Computed values

compound & space group & system & method & remark & result \\
\hline
NbMo3S8 & P-6m2 & +1.5% uniaxial strain along [0001], other dimensions held & GFN1-xTB (tight binding) & doubtful: it relaxed to a cell whose proportions differ from the given one's by over 8% & computed electronic band gap 0.00 eV \\
S1 Se2 Sn6 Te3 & C2/m & +2% biaxial strain parallel to (001) & PET-OMAD-S (machine-learned potential) & - & volume per atom 28.5 Å³ per atom \\